formula & symmetry & theory & result \\
\hline
V$_{4}$Pd intermetallic & Fmmm & MEAM (force field) & V/N 14.1 Å^3/atom \\
GaAl$_{2}$B$_{2}$N$_{5}$ & Imm2 & GW (G0W0 from r2SCAN) & calculated VBM–CBM gap 3.93 eV \\